Calculations on gaseous BCl2(OEt) (name: dichloro(ethoxy)borane) with r²SCAN-D4//ωB97X-D3(BJ) (remark: not checked against measurements) yield a vertical ionization potential of 10.62 eV and a first adiabatic ionization energy of 10.17 eV.
With r²SCAN-D4//ωB97X-D3(BJ), we obtain for gaseous W(CO)4(SMe2) (name: tetracarbonyl(dimethyl sulfide)tungsten) (remark: not checked against measurements) a vertical ionization potential of 7.56 eV, a first adiabatic ionization energy of 7.33 eV, an E(neutral) − E(anion) with both at the neutral equilibrium geometry of 1.31 eV, an adiabatic electron affinity of 1.60 eV and a vertical photodetachment energy of the anion of 1.80 eV.